First-principles data

| formula | symmetry | case | method | calculated energy band gap [eV] | measured |
|---|---|---|---|---|---|
| cubic perovskite YAlO3 | Pm-3m | - | HSE06@PBE | 4.71 | - |
| Cd5ZnS6 | P3m1 | -0.5% biaxial strain in the (0001) plane | hybrid DFT (HSE06) | 2.34 | - |
| HfTi₃Si₄ | No. 6 | - | RPBE | 0.00 | - |
| 4H-SiC | - | (11-20) biaxial strain, ε∥ = +2%, ε⊥ = 0 | GW (G0W0@PBE) | 2.86 | unstrained SiC (4H, P63mc): band gap = 3.26 eV (below 5 K) |
| CdZnGe₂O₆ | No. 146 | keeping the CdZnSn₂O₆ lattice | HSE06+D3(BJ) | 2.29 | - |
| B₃Al₂As₅ | No. 5 | - | HSE06@PBE | 1.62 | - |
| CuPt-ordered GaAlAs₂ | - | uniaxial strain ∥ [0001]: -1.5% | DFT (PBE) | 0.61 | - |
| WMoTe₄ | No. 8 | pressurized to 1 GPa | GW (G0W0@PBE) | 0.93 | - |
| MgHgS₂ | No. 115 | - | hybrid DFT (HSE06) | 2.03 | - |
| AlN | Fm-3m | -1.6% biaxial strain in the (111) plane | hybrid DFT (HSE06) | 6.26 | unstrained AlN (wurtzite, P63mc): band gap = 6.2 eV (300 K, direct) |
| La₂ZnTi₃O₁₀ | No. 119 | (001) biaxial strain, ε = +0.5% | DFT (PBE) | 2.11 | - |
| LiCuHgI₄ | No. 16 | - | DFT (PBEsol) | 0.88 | - |